Calculated properties

When SrMo2N3 (C2/m) is calculated with r²SCAN+rVV10, the calculated E_g is 0.00 eV. When Tl2Cu2SiO4 (C2/c) is calculated with r²SCAN+rVV10, the calculated E_g is 1.97 eV. We ran HSE06+D3 on 12R-plumbous iodide and found that its E_f is -0.67 eV atom⁻¹. Measurements on PbI2 (P-3m1) find a formation enthalpy of -41.6 kcal/mol, or -0.601 eV/atom (298 K). We ran HSE06+D3 on orthorhombic BiK4Li2Sb (Pmma, no. 51) and found that its V/N is 31.7 Å³/atom. We ran PBE on tetragonal BaBiY (I4/mmm, no. 139) and found that its largest local moment is 0.32 μ_B, its J_s is 0.08 T, its magnitude of the spin polarisation of the Fermi-level density of states is 52 % and its energy by which FM order is favored over the best competing order is 9 meV per magnetic atom. We ran r²SCAN+D4 on trigonal BiLi3O3 (P-3, no. 147) and found that its magnetic moment per atom is 0.00 μB per atom. When ThRu2 (Fd-3m) is calculated with r2SCAN (remark: the magnetic order is undecided), the magnetic moment per atom is 0.15 μB per atom. We ran r2SCAN on C40 niobium disilicide and found that its calculated E_g is 0.00 eV. As measured, NbSi2 (P6222) has a band gap of 0 eV (a metal, no gap). We ran BEEF-vdW on Sc2MgZrAs4 (I4/mmm) and found that its magnetic moment per atom is 0.00 μB per atom. We ran r²SCAN+rVV10 on a hexagonal AuLaSi(11-21) slab (P-6m2, no. 187) and found that its surface energy γ is 1.42 J/m2. We ran r2SCAN on hexagonal O9Ra3W2 (P63/mmc, no. 194) and found that its magnetic moment per atom is 0.00 μB per atom. We ran r2SCAN on orthorhombic CoGe3Tb (Cmmm, no. 65) and found that its V/N is 17.9 Å³/atom.